First-principles data

At the LAK on r2SCAN geometries level, an O atom (bonded to 1 In, 1 Ga and 2 Zn; to 1 Ga and 2 Zn without the defect; 3.30 Å from the defect) at an O vacancy holding one H (charge +1; as H on metal; the missing O was bonded to 1 In, 1 Ga and 1 Zn; nearest metals Ga at 1.7 Å, In at 2.0 Å, Zn at 3.2 Å, Ga at 3.2 Å and In at 3.7 Å) in amorphous mixed oxide of indium, gallium and zinc in the atomic proportions 3:2:1 (remark: such values missed their lab check; a learned potential made the glass; includes a lasting rearrangement of the glass; the sign means little, as η is near 1) shows a C_Q(¹⁷O) of 2.01 MHz. According to ωB97M-V//ωB97X-D3(BJ), the gas-phase formation of B(CH₃)₂(OCH₂CH₃) and CH₄ from B(CH₃)₃ and CH₃CH₂OH by protonolysis (remark: this method missed its lab check on activation energies) has an enthalpy of activation at 298 K (singlet pathway, from separated reactants) of 76.9 kJ/mol. At the transition-state theory with Eckart tunneling on r2SCAN-D4//ωB97X-D3(BJ) level, the gas-phase formation of WOFI₃ and HF from WOF₂I₂ and HI by protonolysis (remark: the same calculation in ωB97M-V missed its lab check on rates) shows a log₁₀[k∞(100 °C)/(cm³ molec⁻¹ s⁻¹)] of -22.5, a log₁₀[k∞(200 °C)/(cm³ molec⁻¹ s⁻¹)] of -20.7, a log₁₀[k∞(300 °C)/(cm³ molec⁻¹ s⁻¹)] of -19.4 and a log₁₀[k∞(400 °C)/(cm³ molec⁻¹ s⁻¹)] of -18.5. According to rev-vdW-DF2, the band of the O-H stretch of hydrogen-bonded OH bonded to Ga and In (one mode per cell) at the reacting site before the step O-SiH2(NHtBu)* + H2O → O-SiH2(OH)* + tBuNH2 (earlier: SiH2(NHtBu)2 binds at O-H and loses NHtBu as tBuNH2) on amorphous InGaZnO₄ with 6.9 OH/nm² (computational cell 1.2 nm² in area) (remark: not checked against measurements; one small patch, and a learned potential made the glass) has an IR intensity per cell from the dynamic dipole normal to the surface of 170 km/mol. According to r2SCAN+rVV10, the reaction Ge-O + HBr → Ge-Br + H-O of one molecule with one Ge-O bond in a-GeO₂ (once the molecule has reacted with one 1.74 Å bond between the attacked Ge (bonded to 4 O) and the leaving O (bonded to 2 Ge, bond angle 131°), selected for its low transition state) (remark: a learned potential made the glass; the attacked bond doesn't fully break) has a distance between the attacked Ge and the leaving O of 1.90 angstrom, a d(Ge–Br) between the attacked atom and the Br from the molecule of 2.41 angstrom, a distance between the Br of the molecule and the transferred H of 3.25 angstrom and a r(leaving O···transferred H) of 1.03 angstrom. At the r2SCAN+rVV10 level, the reaction Ge2H6(g) → GeH3* + GeH3* (dissociative adsorption; GeH3 goes to the Ge atom and GeH3 to the Ga atom) at the two atoms of one dimer (bare Ge and bare Ga) on Ge(001)-(2×1):H surface, apart from the reacting sites (slab model with a 2.56 nm² lateral cell) shows a d(Ge–Ge) at the TS (bond formed) of 2.67 angstrom, a d(Ge–Ga) at the TS (bond formed) of 3.05 angstrom, a d(Ge–Ge) at the TS (bond cleaved) of 2.61 angstrom and a lower bound on ν‡ (imaginary mode, absolute value) of 174 cm^-1. According to HSE06, V_As near the In₀.₅Al₀.₅As/In₀.₅Ga₀.₅As(001) interface, with the In₀.₅Al₀.₅As pseudomorphic (at a depth of 2.2 Å in the In₀.₅Al₀.₅As from interface 1, with 2 Al + 2 In as nearest neighbors) (remark: one site in one model) has a net spin polarization N↑ − N↓ in charge state +3 of 0.00 μB and a shortest In–In internuclear distance across the vacancy with defect charge q = +3 of 5.00 angstrom. According to r2SCAN+rVV10, the reaction 1/2 O2(g) → O(surface) on clean Nb(110) surface after uptake of 3.3 O atoms/nm² (periodic surface cell, 0.92 nm² in area) (remark: this method missed its lab check) has a mean reaction energy between zero coverage and this coverage of -5.26 eV and a mean ΔE_rxn from 1.1 nm⁻² up to this coverage of -5.31 eV. At the HSE06 level, Rh incorporated on the Ge sublattice in ordered GeSe₀.₂₅S₀.₇₅ in P1̄ (at the 2i position of the ordered alloy, a site surrounded by 2 S and 1 Se atoms at 2.48 Å on average) (remark: less sure for a partly filled d or f shell; a lower state may be missing; a charge may not be stable) shows a (−1/−2) CTL above the VBM of 1.22 eV and a (−1/−2) CTL below the CBM of 0.42 eV. According to HSE06 on r2SCAN geometries, an O atom (bonded to 3 In; 2.83 Å from the defect) at an O vacancy holding one H (charge +1; as H on metal; the missing O was bonded to 4 In; nearest metals In at 2.1 Å, In at 2.1 Å, In at 2.4 Å, In at 2.5 Å and In at 3.5 Å) in amorphous In₂O₃ (remark: such values missed their lab check; a learned potential made the glass) has a C_Q(¹⁷O) of 5.19 MHz. At the r2SCAN-D4/SMD//B3LYP-D4 level, the aqueous cleavage of the Si-O bond of SiF3-OSiH3 (a cluster model of SiO2) by OH⁻ (4 further explicit waters, etchant at 1 mol/L, associative path) (remark: this method missed its lab check; the change with temperature is unreliable) shows a log10 k (Eyring, per bond, k in s⁻¹, 80 °C, 1 M etchant) of 4.3. At the r²SCAN level, silicon substituted for aluminum at the coincidence interface of IrAl(110) and oxygen-terminated alpha-quartz SiO₂(0001) (most stable site, solute coverage 1 atom per 1.27 nm², 10:6 coincidence cell, 0° rotation, SiO₂ strained 1.4% and -0.6%) (remark: an idealized interface, with no sites tried inside the SiO2; the partner has distorted; the host has moments that may be an artifact) shows a shortest Si–Ir interatomic distance involving the solute of 2.44 angstrom, a shortest Si–Al interatomic distance involving the solute of 2.97 angstrom, a q_Bader of the Si solute of 0.92 e and a silicon solute atomic volume from Voronoi analysis of 16.7 Å³. According to r2SCAN on HSE06 geometries, N on O's site next to N on O's site in monoclinic ZrO2 in P21/c (charge +1, spin 1/2, on the O site with 3 Zr at a mean 2.09 Å and the O site with 3 Zr at a mean 2.09 Å, about C1 symmetry, nucleus: Zr with 6 O at 2.06 to 2.29 Å and 1 N at 2.21 Å, 2.21 Å from the atom with the most spin) (remark: the isotropic part is numerically unsure by about 3 MHz; the isotropic part lacks core polarization; in a test radical the isotropic part was over 25% off the all-electron value) has an isotropic hyperfine parameter a for zirconium-91 of 5.71 MHz. At the DD-PBE0 on HSE06 geometries level, the H interstitial in Ge (at the measured lattice, charge 0, spin 1/2, about D3d symmetry, nucleus: Ge with 4 Ge at 2.44 to 2.45 Å, 7.66 Å from the atom with the most spin, mean of 6 alike) (remark: this charge is never the stable one; probably depends on the cell's size) shows a spin-up minus spin-down electron count in the atom's Voronoi cell of 0.007 electrons. According to r2SCAN+rVV10, the removal of one surface atom as Pd(g) on clean Pd(100) surface after uptake of 9.9 Cl atoms/nm² (periodic surface cell, 1.21 nm² in area) (remark: not checked against measurements; an upper bound; its electronic state is in doubt; r2SCAN+rVV10's magnetism here may be an artefact) has an E_removal (easiest site found, any ligands from the surface) of 4.84 eV. According to ωB97M-V/SMD//B3LYP-D4, the aqueous cleavage of the Si-Ge bond of Si(GeH3)2(OH)-GeH3 (a cluster model of SiGe) by NH2O⁻ (3 further explicit waters, etchant at 1 mol/L, associative path) (remark: this method missed its lab check; the vibrations don't confirm a saddle) has a ΔE_elec of the Si–Ge bond-breaking transition state TS2 vs. separated reactants of -70.4 kJ/mol.